First-principles data

formula  system  functional  interatomic distance in the H–Si bond to the surface before momentum transfer [angstrom]  Bader charge on the kicked H atom before the kick [e]
Si(111), with one H on each top Si atom, then modified (added H: 3.5 per nm²)  recoil ejection of H from the surface, kick along the outward normal to the H atom, which has 1 H-Si bond to the surface and is outermost, 1.15 nm² cell at 0 K  r²SCAN  1.48  -0.61